aminated monoclinic HfO2(001), with 3.8 bridging NH2 and 3.8 bridging OH per nm², surface Hf atom (bonded to 5 O, and to O of the adsorbate; 1.4 Å below the adsorbate-free surface's top heavy atom) beside reacted CoCp(CO)2 (turned into C7H7CoNO2 (with NH2 from the slab, on Hf)), coverage 0.95 per nm² by HSE06 ΔSCF on r²SCAN+rVV10 geometries (remark: its lab check passed, but had no case like this; the surface is metastable, as it has a lower form; other products may be lower; less sure, as electrons probably drifted into a level that the hole pulls down; less sure for a transition metal in a compound) -> core-level Hf 4f7/2 binding-energy shift (relative to the substrate's own line) 0.01 eV
Si-doped wurtzite Al0.75Sc0.25N with Si on 6.25% of cation sites and charge-compensating vacancies on 2.08% of cation sites, (0001) film biaxially strained by 0%, one Al32Sc12Si3N48 SQS, P reversal in 48 f.u., lowest path found, path unconstrained by HSE06 on r²SCAN+rVV10 geometries -> calculated band gap (at the transition state) 4.02 eV